## CsHoCdTe3 (Cmcm), element: Cs
DFT (PBEsol) results
PBEsol frequency of the softest mode among q = 0 optical phonons and cell-doubling phonons: 13 cm⁻¹

## Cs3KTe2 (Cmcm), element: Cs
DFT (PBEsol) results
PBEsol frequency of the softest mode among q = 0 optical phonons and cell-doubling phonons: -11 cm⁻¹

## RbSm2CuS4 (Cmcm)
DFT (PBEsol) results
PBEsol frequency of the softest mode among q = 0 optical phonons and cell-doubling phonons: 25 cm⁻¹

## KNd2CuS4 (Cmcm)
DFT (PBEsol) results
PBEsol frequency of the softest mode among q = 0 optical phonons and cell-doubling phonons: 24 cm⁻¹